Computed values

When a layer of adsorbed NH2 on the Al-terminated γ-TiAl(110) slab (periodic surface cell of 1.37 square nanometres) is calculated with rev-vdW-DF2 (remark: the surface itself rearranges; at best metastable in rev-vdW-DF2), the WF at 13.1 per nm² is 2.44 eV, the mean Bader charge per adsorbate at 13.1 per nm² is -0.87 e, the WF at 16.1 per nm² is 2.27 eV and the mean Bader charge per adsorbate at 16.1 per nm² is -0.92 e.
We ran HSE06 on r2SCAN geometries on an O atom (bonded to 1 In, 1 Ga and 1 Zn; 3.46 Å from the defect) at an O vacancy holding two H (charge +2; as one H on metal and a hydroxyl; the missing O was bonded to 1 Ga and 2 Zn; nearest metals Ga at 1.8 Å, Zn at 2.5 Å, Zn at 2.8 Å, In at 3.1 Å and Ga at 3.7 Å) in low-density a-InGaZnO4 (ρ = 4.75 g/cm³) (remark: such values missed their lab check; a learned potential made the glass) and found that its nuclear quadrupole coupling constant C_Q of ¹⁷O is 4.81 MHz.
We ran scalar-relativistic r2SCAN on a single gas-phase pair of neutral B and Bi atoms (lowest-energy state found, zero impact parameter, as a function of c.m. collision energy) (remark: not checked against measurements; lacks spin-orbit coupling, which matters here) and found that its internuclear separation at closest approach for E = 1 eV is 1.646 Å, its internuclear separation at closest approach for E = 3 eV is 1.551 Å, its internuclear separation at closest approach for E = 10 eV is 1.374 Å, its internuclear separation at closest approach for E = 30 eV is 1.150 Å and its internuclear separation at closest approach for E = 100 eV is 0.881 Å.
When substitutional P on the Al site at the Σ7(321)[-111] symmetric tilt grain boundary in CsCl-type NiAl (solute coverage 1.09 atoms/nm²) is calculated with r2SCAN meta-GGA, the shortest P-Ni contact is 2.24 Å, the shortest P-Al contact is 2.65 Å, the Bader charge q_B of the P impurity is -0.82 e and the expansion normal to the boundary relative to the clean boundary is -0.01 Å.
We ran r2SCAN+rVV10 on the reaction MoO2Cl2 → MoO2Cl2* (between the inhibitors) at a full inhibitor layer of ethanol (bound by EtOH → C2H5O* + ½ H2; 5.7 per nm²), less one molecule per cell, on bare Ru(0001) (1.57 nm² cell) (remark: not checked against measurements; the inhibitors move aside, over an unknown barrier; the top may be a constrained point on the way into the layer) and found that its E_TS relative to the separated reactants is -0.69 eV.
We ran LAK on r2SCAN geometries on an O atom (bonded to 1 In, 2 Ga and 1 Zn; 3.06 Å from the defect) at an O vacancy holding one H (charge +1; as H on metal; the missing O was bonded to 2 Ga and 1 Zn; nearest metals Ga at 1.9 Å, Zn at 1.9 Å, Ga at 2.4 Å, Ga at 2.4 Å and Ga at 3.4 Å) in amorphous indium gallium zinc oxide with an atomic ratio of In:Ga:Zn = 2:1:1 (remark: such values missed their lab check; a learned potential made the glass) and found that its nuclear quadrupole coupling constant C_Q of ¹⁷O is -1.42 MHz.
We ran rev-vdW-DF2//r2SCAN+rVV10 on the reaction Al(hfac)2* + F* + Hhfac(g) → Al(hfac)3* + HF(g) at a top Al atom (originally bonded to 2 O and 2 F) on amorphous-phase Al2O3, θ(F) = 7.2 nm⁻² (in-plane supercell area: 1.11 nm2) (remark: not checked against measurements; a state may be metastable; crowded by its periodic images; one patch of a glass that a learned potential made; the surface is metastable, as it has a lower form) and found that its ligand uptake energy (negative = exothermic) is 0.89 eV.
We ran ωB97X-D3(BJ) on gaseous BMe2Et (name: ethyldimethylborane) and found that its ZPE is 3.882 eV.
When an ordered monolayer of the phosphonic acid C4H11O3P (R-PO(OH)2 → RPO3H* + H*, R = butyl, H* on a surface anion) on uncoated Cu2O(111) substrate (4.84 × 10¹⁴ molecules/cm², 3 per cell) is calculated with BEEF-vdW on rev-vdW-DF2 geometries (remark: not checked against measurements; a non-stoichiometric surface may be more stable; not every molecule is bonded to the surface; protons moved, so the layer isn't quite the equation's product; includes a rearrangement of the surface), the ΔE_rxn per molecule (vs uncoated surface + gas, negative if favourable) is -1.78 eV.
When substitutional carbon on the gallium site (C_Ga) in zinc-blende gallium(III) arsenide (space group F-43m) (net charge -1 per defect, number density 1 x 10^20/cm^3, scattering by free charge carriers excluded) is calculated with PBEsol (partly with r2SCAN force constants) + T-matrix and Boltzmann transport (remark: the same calculation in r2SCAN missed its lab check on dopants that give free carriers; the defect's scattering is probably a little low; from a small supercell, whose images affect the defect strongly; the force constants are rough), the lattice thermal conductivity κ_L at 200 K is 32.2 W m-1 K-1, the lattice thermal conductivity κ_L at 400 K is 18.0 W m-1 K-1 and the lattice thermal conductivity κ_L at 600 K is 12.4 W m-1 K-1.
We ran r2SCAN+rVV10 on AlMe2Cl adsorbed on bare tetragonal SrTiO3(001), TiO2-ended (non-dissociative adsorption, θ = 0.83 nm⁻²) (remark: partly dissociated, with a bond stretched by over 18%; the real surface's reconstruction is left out; at best metastable, as a reacted form is lower in r2SCAN+rVV10) and found that its adsorbate net charge from Bader analysis is 0.47 e and its adsorption-induced vacuum level shift is 0.43 eV.
We ran B2GP-PLYP-D3(BJ)//ωB97X-D3(BJ) on the gas-phase ion-pair formation e⁻ + SiH3(tBu) → SiH3⁻ + tBu⁺ + e⁻ (remark: not checked against measurements) and found that its 0 K thermochemical threshold energy is 8.76 eV.